DFT results

With r2SCAN meta-GGA, we obtain for the P_i defect in GaP (charge -1, C2 symmetry, local vibrational mode: the 3rd highest of 4 found about its light atoms, in a phonon gap) an angle between ⟨111⟩ and the displacement of the defect P atom of 6 deg.